Q: What does r2SCAN+rVV10 give for the reaction SiH4(g) → SiH3* + H* (dissociative adsorption) at the two atoms of one dimer (bare Si and bare Si) on clean Si(001)-2×1 with a lateral cell of four dimers (surface supercell of 1.18 nm²)?
A: The new Si-Si bond length in the product is 2.35 Å and the d_H-Si (new bond, final state) is 1.49 Å.

Q: What does r2SCAN+rVV10 give for the reaction Si2H6(g) → Si2H5* + H* (dissociative adsorption) at the two atoms of one dimer (bare Si and bare Si) on clean Si0.5Ge0.5(001) surface with (2×1) periodicity (surface supercell of 2.46 nm²) (remark: one random arrangement of the alloy)?
A: The new Si-Si bond length in the product is 2.34 Å and the d_H-Si (new bond, final state) is 1.49 Å.